Simulation summary

When TlNa2PSe4 [I-42m] is calculated with SevenNet-l3i5 (machine-learned potential), the energy of formation is -0.61 eV per atom.
When InMgCl5 [Immm] is calculated with MS2, the energy of formation is -1.38 eV per atom.
We ran DFT (PBEsol) on Ba3CaPb2O8 [P-3m1] and found that its energy of formation is -1.96 eV per atom.
When PbClI [Pnma] is calculated with r²SCAN+rVV10, the energy of formation is -1.23 eV per atom.
We ran SevenNet-0 (machine-learned potential) on PdIr [I4_1/amd] and found that its energy of formation is 0.14 eV per atom.
When AuPd2Sr4 [R-3m] is calculated with r2SCAN meta-GGA, the energy of formation is -0.56 eV per atom.
When Al3Co4Nb [I4/mmm] is calculated with DFT (PBEsol), the energy of formation is -0.53 eV per atom.
When Mg4Ti5 [I4/mmm] is calculated with r2SCAN meta-GGA (remark: doubtful: it includes the strain energy of another functional's geometry), the energy of formation is 0.15 eV per atom.
When In2TlCsCl4 [P2/m] is calculated with PET-OMat-S (machine-learned potential), the energy of formation is -1.29 eV per atom.
We ran r2SCAN meta-GGA on TiPt5Ge3 [Amm2] and found that its energy of formation is -0.48 eV per atom.
When C8H4Br2O2 [C2/c] is calculated with r²SCAN+D3(BJ)-ATM (remark: doubtful: it includes the strain energy of another functional's geometry), the energy of formation is -0.13 eV per atom.
When Ca2HfSnPN3 [Pm] is calculated with MS-PBEl (remark: doubtful: it includes the strain energy of another functional's geometry), the energy of formation is -0.71 eV per atom.
We ran r2SCAN meta-GGA on ZnFe6Ge [P4/mmm] and found that its energy of formation is -0.05 eV per atom.
We ran DFT (PBEsol) on Pt3Fe2Mo [P4/mmm] and found that its energy of formation is -0.24 eV per atom.
We ran optB86b-vdW on TlPtSe [C2/m] (remark: doubtful: it includes the strain energy of another functional's geometry) and found that its energy of formation is -0.28 eV per atom.
When Ga4Zn3Sr2Si [P-4m2] is calculated with TM (remark: doubtful: it includes the strain energy of another functional's geometry), the energy of formation is -0.35 eV per atom.
When Co5Mg2O7 [Imm2] is calculated with DFT (PBEsol), the energy of formation is -1.23 eV per atom.
When CoIrSi [P4/nmm] is calculated with DFT-LDA, the energy of formation is -0.48 eV per atom.
When KNaLiAg3P2 [R3m] is calculated with r2SCAN meta-GGA, the energy of formation is -0.36 eV per atom.
We ran r²SCAN+D3(BJ) on VTe3 [Cmcm] and found that its energy of formation is -0.23 eV per atom.
When Y2La4C3Se3 [C2/m] is calculated with PET-OMat-S (machine-learned potential), the energy of formation is -1.07 eV per atom.
We ran SCAN+rVV10 on C2H6Mg [P21/c] (remark: doubtful: it includes the strain energy of another functional's geometry) and found that its energy of formation is -0.10 eV per atom.
We ran MACE-MPA-0 (machine-learned potential) on SnSc2MgO6 [P-6m2] and found that its energy of formation is -2.75 eV per atom.
When Hf2VNiSi4 [Pmm2] is calculated with MS-PBEl (remark: doubtful: it includes the strain energy of another functional's geometry), the energy of formation is -0.31 eV per atom.